| formula | system | method | remark | C_Q(¹⁷O) [MHz] |
|---|---|---|---|---|
| low-density amorphous structure of InGaZnO4 at 4.75 grams per cubic centimetre | O atom (bonded to 2 Ga and 1 Zn at 1.83 to 2.06 Å), quenched structure 5, no defects | r2SCAN with semicore states | such values missed their lab check; a learned potential made the glass | 5.44 |